Calculations on the band of the antisymmetric Si-H stretch of SiH2 bonded to two Ge (one mode per cell) at the reacting site after the step SiH2(g) → SiH2* (at the two atoms of one dimer (bare Ge and bare Ge)) on bare Si(001)-2×1 (2.4 nm² supercell) with PBEsol (remark: not checked against measurements; the product may have lower forms; rough, from few k-points) yield an infrared intensity (per cell, summed over both in-plane directions) of 81 km/mol.